Computed values

Calculations on Ga$_{13}$N$_2$ [R$\bar{3}$m, No. 166] with r²SCAN yield a ρ$_{calc}$ of 5.394 g/cm3, an average nearest-neighbor distance of 2.136 Å, a lattice parameter a of 7.439 Å, a lattice constant c of 18.01 Å and an average distance from N to its 4 nearest neighbors of 1.963 Å.
With HSE06, we obtain for SnGe$_3$RuP$_4$ [P1, No. 1] a ρ$_{calc}$ of 5.494 g/cm3, an average nearest-neighbor distance of 2.379 Å, a lattice parameter a of 5.146 Å, a lattice constant b of 5.835 Å, a lattice constant c of 6.432 Å and an average distance from Ge to its 4 nearest neighbors of 2.410 Å.
Calculations on Ag$_4$SiGeTe$_6$ [Cm, No. 8] with r²SCAN yield a ρ$_{calc}$ of 5.809 g/cm3, an average nearest-neighbor distance of 2.624 Å, a lattice parameter a of 7.765 Å, a lattice constant b of 13.15 Å, a lattice constant c of 7.762 Å and a β angle of the conventional unit cell of 110.6 degrees.
With HSE06, we obtain for Mg$_2$Al$_3$InTe$_8$ [Pm, No. 6] a ρ$_{calc}$ of 4.481 g/cm3, an average nearest-neighbor distance of 2.653 Å, a lattice parameter a of 7.536 Å, a lattice constant b of 8.708 Å, a lattice constant c of 7.557 Å and a β angle of the conventional unit cell of 109.0 degrees.
With r²SCAN, we obtain for Ba$_2$Ag$_4$Sn$_3$Ge [Amm2, No. 38] a ρ$_{calc}$ of 7.252 g/cm3, an average nearest-neighbor distance of 2.893 Å, a lattice parameter a of 6.786 Å, a lattice constant b of 6.799 Å, a lattice constant c of 11.27 Å and an average distance from Sn to its 5 nearest neighbors of 2.841 Å.
Calculations on Mg$_2$ZnCdS$_3$Se [Amm2, No. 38] with PBEsol yield a ρ$_{calc}$ of 3.622 g/cm3, an average nearest-neighbor distance of 2.428 Å, a lattice parameter a of 4.020 Å, a lattice constant b of 8.094 Å, a lattice constant c of 11.31 Å and an average distance from Cd to its 4 nearest neighbors of 2.539 Å.
Calculations on Sc$_6$CoNiIn$_4$ [I4/mmm, No. 139] with PBEsol yield a ρ$_{calc}$ of 6.032 g/cm3, an average nearest-neighbor distance of 2.889 Å, a lattice parameter a of 4.489 Å, a lattice constant c of 23.13 Å, an average distance from Co to its 8 nearest neighbors of 2.694 Å and an average distance from Ni to its 8 nearest neighbors of 2.694 Å.
Calculations on Sc3Sn2Si3 [P-62m] with r²SCAN yield a ρ$_{calc}$ of 4.718 g/cm3, an average nearest-neighbor distance of 2.699 Å, a lattice parameter a of 6.803 Å, a lattice constant c of 4.010 Å, an average distance from Si to its 2 nearest neighbors of 2.605 Å and an average distance from Sn to its 2 nearest neighbors of 2.730 Å.
Calculations on HfTi$_3$Rh$_4$Si$_4$ [Pm, No. 6] with r²SCAN yield a ρ$_{calc}$ of 7.981 g/cm3, an average nearest-neighbor distance of 2.486 Å, a lattice parameter a of 6.323 Å, a lattice constant b of 3.829 Å, a lattice constant c of 7.270 Å and a β angle of the conventional unit cell of 90.22 degrees.
With r²SCAN, we obtain for BaIrSO [P2$_1$/m, No. 11] a ρ$_{calc}$ of 7.542 g/cm3, an average nearest-neighbor distance of 2.278 Å, a lattice parameter a of 5.419 Å, a lattice constant b of 5.484 Å, a lattice constant c of 6.180 Å and a β angle of the conventional unit cell of 115.1 degrees.
Calculations on Nb$_2$Si$_2$BiSb [P4mm, No. 99] with r²SCAN yield a ρ$_{calc}$ of 8.382 g/cm3, an average nearest-neighbor distance of 2.722 Å, an average distance from Sb to its 9 nearest neighbors of 3.101 Å and an average distance from Bi to its 9 nearest neighbors of 3.107 Å.
Calculations on Ti$_8$PbSi$_3$N$_4$ [R$\bar{3}$m, No. 166] with r²SCAN yield a ρ$_{calc}$ of 5.757 g/cm3, an average nearest-neighbor distance of 2.246 Å, a lattice parameter a of 6.061 Å, a lattice constant c of 19.87 Å, an average distance from Pb to its 12 nearest neighbors of 2.928 Å and an average distance from Si to its 12 nearest neighbors of 2.907 Å.
With r²SCAN, we obtain for Co$_3$Si$_2$Ge [P$\bar{3}$m1, No. 164] a ρ$_{calc}$ of 7.620 g/cm3, an average nearest-neighbor distance of 2.393 Å, a lattice parameter a of 3.962 Å, a lattice constant c of 4.898 Å, an average distance from Si to its 8 nearest neighbors of 2.430 Å and an average distance from Ge to its 8 nearest neighbors of 2.443 Å.
With HSE06, we obtain for Al$_2$Se$_2$S [P1, No. 1] a ρ$_{calc}$ of 3.332 g/cm3, an average nearest-neighbor distance of 2.303 Å, a lattice parameter a of 6.634 Å, a lattice constant b of 6.670 Å, a lattice constant c of 6.761 Å and an average distance from S to its 2 nearest neighbors of 2.244 Å.
Calculations on InGa3Se4 [Pm-3m] with r²SCAN yield a ρ$_{calc}$ of 6.084 g/cm3, an average nearest-neighbor distance of 2.795 Å, a lattice parameter a of 5.590 Å, an average distance from In to its 6 nearest neighbors of 2.795 Å and an average distance from Ga to its 6 nearest neighbors of 2.795 Å.
Calculations on Mg$_8$Sb$_3$AsN$_2$ [Amm2, No. 38] with r²SCAN yield a ρ$_{calc}$ of 4.207 g/cm3, an average nearest-neighbor distance of 2.347 Å, a lattice parameter a of 6.031 Å, a lattice constant b of 6.027 Å, a lattice constant c of 14.39 Å and an average distance from Sb to its 9 nearest neighbors of 3.029 Å.
Calculations on Sr$_2$CuAsO [P2$_1$/m, No. 11] with HSE06 yield a ρ$_{calc}$ of 5.136 g/cm3, an average nearest-neighbor distance of 2.300 Å, a lattice parameter a of 6.672 Å, a lattice constant b of 4.058 Å, a lattice constant c of 8.275 Å and a β angle of the conventional unit cell of 107.9 degrees.
With PBEsol, we obtain for KNaPuCl$_6$ [Cm, No. 8] a ρ$_{calc}$ of 3.322 g/cm3, an average nearest-neighbor distance of 2.647 Å, a lattice parameter a of 12.27 Å, a lattice constant b of 7.221 Å, a lattice constant c of 7.059 Å and a β angle of the conventional unit cell of 123.9 degrees.
With HSE06, we obtain for Hg₂SSeTe₆Zn₆ [Cm] a ρ$_{calc}$ of 6.063 g/cm3, an average nearest-neighbor distance of 2.583 Å, a lattice parameter a of 28.26 Å, a lattice constant b of 4.333 Å, a lattice constant c of 7.500 Å and a β angle of the conventional unit cell of 95.06 degrees.
Calculations on ZrOsFeSn [P$\bar{4}$3m, No. 215] with HSE06 yield a ρ$_{calc}$ of 11.93 g/cm3, an average nearest-neighbor distance of 2.716 Å, a lattice parameter a of 6.333 Å and an average distance from Os to its 8 nearest neighbors of 2.767 Å.
With r²SCAN, we obtain for ZrV3Co2 [Fmm2] a ρ$_{calc}$ of 7.255 g/cm3, an average nearest-neighbor distance of 2.442 Å, a lattice parameter a of 4.967 Å, a lattice constant b of 8.354 Å, a lattice constant c of 7.985 Å and an average distance from V to its 15 nearest neighbors of 2.873 Å.
With HSE06, we obtain for Al$_3$In$_5$O$_{12}$ [Imm2, No. 44] a ρ$_{calc}$ of 6.046 g/cm3, an average nearest-neighbor distance of 1.979 Å, a lattice parameter a of 3.244 Å, a lattice constant b of 24.25 Å, a lattice constant c of 5.914 Å and an average distance from Al to its 5 nearest neighbors of 1.975 Å.
Calculations on MnNi$_6$Ga [P$\bar{6}$m2, No. 187] with PBEsol (remark: doubtful) yield a ρ$_{calc}$ of 9.094 g/cm3 and an average nearest-neighbor distance of 2.469 Å.
With r²SCAN, we obtain for A15 W$_3$Si [Pm$\bar{3}$n, No. 223] a ρ$_{calc}$ of 16.23 g/cm3, an average nearest-neighbor distance of 2.529 Å, a lattice parameter a of 4.913 Å and an average distance from W to its 14 nearest neighbors of 2.855 Å. Experiment gives it a density of 16.2 g/cm³ (X-ray) and a = 4.91 Å (A15).
With r²SCAN, we obtain for Y$_3$Ag$_2$PdSi$_2$Ge [Amm2, No. 38] a ρ$_{calc}$ of 6.675 g/cm3, an average nearest-neighbor distance of 2.727 Å, a lattice parameter a of 4.155 Å, a lattice constant b of 12.33 Å, a lattice constant c of 6.973 Å and an average distance from Ag to its 12 nearest neighbors of 3.055 Å.
Calculations on Ti6C3S2 [C2/m] with r²SCAN yield a ρ$_{calc}$ of 4.431 g/cm3, an average nearest-neighbor distance of 2.164 Å, a lattice parameter a of 5.485 Å, a lattice constant b of 9.495 Å, a lattice constant c of 5.870 Å and a β angle of the conventional unit cell of 108.3 degrees.
Calculations on Li$_2$MgZrSe$_4$ [P2/m, No. 10] with PBEsol yield a ρ$_{calc}$ of 4.622 g/cm3, an average nearest-neighbor distance of 2.687 Å, a lattice parameter a of 6.620 Å, a lattice constant b of 3.829 Å, a lattice constant c of 6.678 Å and a β angle of the conventional unit cell of 109.1 degrees.
Calculations on Zr$_2$V$_2$MoIr [Cmcm, No. 63] with r²SCAN yield a ρ$_{calc}$ of 9.379 g/cm3, an average nearest-neighbor distance of 2.701 Å, a lattice parameter a of 5.148 Å, a lattice constant b of 8.937 Å, a lattice constant c of 8.812 Å and an average distance from V to its 6 nearest neighbors of 2.606 Å.
Calculations on Ca2GdYLi4Pb4 [C2/m] with PBEsol yield a ρ$_{calc}$ of 6.696 g/cm3, an average nearest-neighbor distance of 2.949 Å, a lattice parameter a of 16.88 Å, a lattice constant b of 4.804 Å, a lattice constant c of 8.315 Å and a β angle of the conventional unit cell of 119.5 degrees.
Calculations on Ni5PtAl2 [I4/mmm] with r²SCAN yield a ρ$_{calc}$ of 9.613 g/cm3, an average nearest-neighbor distance of 2.534 Å, a lattice parameter a of 5.068 Å, a lattice constant c of 7.298 Å, an average distance from Ni to its 12 nearest neighbors of 2.549 Å and an average distance from Pt to its 12 nearest neighbors of 2.549 Å.
Calculations on Cu$_3$AgCd$_2$I$_8$ [C2, No. 5] with HSE06 yield a ρ$_{calc}$ of 5.119 g/cm3, an average nearest-neighbor distance of 2.687 Å, a lattice parameter a of 8.887 Å, a lattice constant b of 12.62 Å, a lattice constant c of 8.900 Å and a β angle of the conventional unit cell of 89.98 degrees.
Calculations on NaGe$_6$ [Cmcm, No. 63] with PBEsol yield a ρ$_{calc}$ of 4.914 g/cm3, an average nearest-neighbor distance of 2.602 Å, a lattice parameter a of 4.090 Å, a lattice constant b of 11.66 Å, a lattice constant c of 13.01 Å and an average distance from Ge to its 4 nearest neighbors of 2.507 Å.